[GGA-PBEsol] Pd₃Cu₇ in C2/m: density of states within about 0.2 eV of the Fermi energy = 0.336 states/eV per atom, arithmetic mean of the Voigt and Reuss shear moduli = 56.42 GPa, Young's modulus (Voigt–Reuss–Hill average) = 153.2 GPa, Hill-averaged Poisson ratio = 0.357, aggregate compressional wave velocity V_P = 4.982 km/s, speed of sound (shear waves, polycrystal) = 2.346 km/s
[mBEEF] Zn₃SnSe₂Te₂ in P4/mmm: density of states within about 0.2 eV of the Fermi energy = 0.234 states/eV per atom
[mBEEF] Ti₂MnIr₂PdAl₂ in P4̄m2: density of states within about 0.2 eV of the Fermi energy = 0.287 states/eV per atom
[r²SCAN] Y₂AuPd₃ in P4mm, +0.5% uniaxial deformation along [100] (remark: doubtful): density of states within about 0.2 eV of the Fermi energy = 0.381 states/eV per atom
[GGA-PBEsol] Ni₃Cu₇ in C2/m, +3% biaxial strain in (010), no Poisson relaxation: density of states within about 0.2 eV of the Fermi energy = 0.668 states/eV per atom, E_strained − E_unstrained = 21.21 meV/atom, mean in-plane stress (negative in compression) = 9.951 GPa
[MS-PBEl] Mo₂GaSi in P6₃/mmc: density of states within about 0.2 eV of the Fermi energy = 0.522 states/eV per atom
[OFR2] Y₂InGa₂P₅ in I4mm: density of states within about 0.2 eV of the Fermi energy = 0.329 states/eV per atom
[GGA-PBEsol] Zr₃MnPd₄ in P4/mmm: density of states within about 0.2 eV of the Fermi energy = 0.719 states/eV per atom
[GGA-PBEsol] TaSbRh₆ in P4/mmm: density of states within about 0.2 eV of the Fermi energy = 0.603 states/eV per atom
[GGA-PBEsol] WVPd₄ in P4/mmm: density of states within about 0.2 eV of the Fermi energy = 0.890 states/eV per atom
[r²SCAN] bcc Cu, under an applied pressure of 2 GPa: density of states within about 0.2 eV of the Fermi energy = 0.293 states/eV per atom, average v_F = 11.34 10⁵ m/s, C11 = 167.0 GPa, C12 = 174.1 GPa, C44 = 117.0 GPa
[SOGGA] TiMoS2Te2 in P-6m2, on the lattice of ZrMoS2Te2: density of states within about 0.2 eV of the Fermi energy = 0.619 states/eV per atom, spin polarisation in the vicinity of the Fermi level = 33.45 %, largest single-site spin moment (m_max) = 0.175 μB
[optB88-vdW] SrAg₄Ge₃ in P4/mmm: density of states within about 0.2 eV of the Fermi energy = 0.388 states/eV per atom
[HSE12s] WGe2 in I4/mmm, -2.4% biaxial strain in the (110) plane: density of states within about 0.2 eV of the Fermi energy = 0.077 states/eV per atom, E_strained − E_unstrained = 30.14 meV/atom, mean in-plane stress (negative in compression) = -14.37 GPa
[LAK] NbFe₂ in Fd3̄m, moments aligned ferromagnetically: density of states within about 0.2 eV of the Fermi energy = 0.838 states/eV per atom, spin polarisation in the vicinity of the Fermi level = 46.05 %, largest single-site spin moment (m_max) = 2.406 μB
[GGA-PBEsol] PtCo3Al4 in P4/mmm, +1.5% uniaxial strain along [110], other dimensions held: density of states within about 0.2 eV of the Fermi energy = 0.367 states/eV per atom, E_strained − E_unstrained = 2.801 meV/atom, uniaxial tensile stress (negative in compression) = 4.918 GPa
[GGA-PBEsol] CaLi₂Al in P6₃/mmc: density of states within about 0.2 eV of the Fermi energy = 0.553 states/eV per atom
[GGA-PBEsol] Ru₆Al in R3̄, lattice fixed to that of Cu₆Al: density of states within about 0.2 eV of the Fermi energy = 0.984 states/eV per atom
[HSE06+D3(BJ)] TiNbTe in P4/nmm: density of states within about 0.2 eV of the Fermi energy = 0.533 states/eV per atom
[WC] MoPt₂ in P6/mmm: density of states within about 0.2 eV of the Fermi energy = 0.743 states/eV per atom, average v_F = 5.154 10⁵ m/s
[r²SCAN] VCo in P4/nmm: density of states within about 0.2 eV of the Fermi energy = 0.902 states/eV per atom, average v_F = 2.575 10⁵ m/s, spin polarisation in the vicinity of the Fermi level = -18.28 %, largest single-site spin moment (m_max) = 1.555 μB
[rVV10] NiTe₂ in P6₃/mmc: density of states within about 0.2 eV of the Fermi energy = 0.591 states/eV per atom, energy relative to the R3̄m phase = 72.27 meV/atom
[PBEsol+SOC] UCuP₂ in I4/mmm (remark: doubtful): density of states within about 0.2 eV of the Fermi energy = 1.366 states/eV per atom, largest single-site spin moment (m_max) = 1.059 μB, largest magnitude of the atomic orbital moment μ_L = 1.223 μB
[PBEsol+SOC] Sc₄BiSe₃ in Pmmm: density of states within about 0.2 eV of the Fermi energy = 0.583 states/eV per atom
[r²SCAN] MnCo₇ in Im3̄m: density of states within about 0.2 eV of the Fermi energy = 0.749 states/eV per atom, spin polarisation in the vicinity of the Fermi level = -63.26 %, largest single-site spin moment (m_max) = 3.485 μB
[optB86b-vdW] AgCu2I4 in P-42m: density of states within about 0.2 eV of the Fermi energy = 0.774 states/eV per atom
[SOGGA] Lu₃RuGa₂Zn₃ in P6̄2m: density of states within about 0.2 eV of the Fermi energy = 0.850 states/eV per atom
[HSE] SrMgHg₂In₂ in P3̄m1: density of states within about 0.2 eV of the Fermi energy = 0.390 states/eV per atom
[LDA (VWN)] ordered HgSnS₀.₅Te₁.₅ in Pmmm: density of states within about 0.2 eV of the Fermi energy = 0.396 states/eV per atom
[GGA-PBEsol] Hf₃Ta₂Co₂ in C2/m: density of states within about 0.2 eV of the Fermi energy = 0.810 states/eV per atom
[optB88-vdW] Pd2CuSn in P4/mmm, at 6 GPa: density of states within about 0.2 eV of the Fermi energy = 0.406 states/eV per atom, average v_F = 6.799 10⁵ m/s
[GGA-PBEsol] ScAlGe in Cmcm: density of states within about 0.2 eV of the Fermi energy = 0.306 states/eV per atom